compound; space group; theory; net magnetic moment μ [Bohr magnetons per atom]
Sc6PtSe2; P-62m; r²SCAN; 0.11
Zn2Ni3Mn; P4/mmm, no. 123; r²SCAN; 0.86
ordered Rb1.5K0.5RuO4; P-3m1, no. 164; r²SCAN; 0.00
Pt9CoZr2; P4/mmm, no. 123; r²SCAN; 0.00
RbUI6; C2/m; r2SCAN+rVV10; 0.00
AgSc3C; Pm-3m, no. 221; r²SCAN; 0.32
Ti2MgO4; P21, no. 4; r2SCAN+U; 0.00
yttrium nickelate (YNiO3); R-3c, no. 167; r2SCAN+U; 0.20
Fe16Ni7ZnO32; P1, no. 1; r2SCAN+U; 0.43
V4GdEu3O16; C222, no. 21; r²SCAN; 0.46
Mn7Cr2Hf3; R-3m, no. 166; r²SCAN; 0.00
CoLu2BaO5; Pnma, no. 62; r2SCAN+U; 0.00
AlHfSc14; Amm2, no. 38; r²SCAN; 0.08
LiPbNpBr6; P-31c; r2SCAN+rVV10; 0.44
Ti6Co5; Cmmm; r²SCAN; 0.22
Ti4Rh2In5; P2/m; r²SCAN; 0.00